formula	space group	method	crystallographic density D_x [g/cm^3]	signed distance to the hull of all other phases (positive above) [meV per atom]	E_coh [eV atom⁻¹]	Fermi-level density of states [per eV per atom]
Ta3Sb4	C2/m	r2SCAN+rVV10	11.42	49	5.33	0.27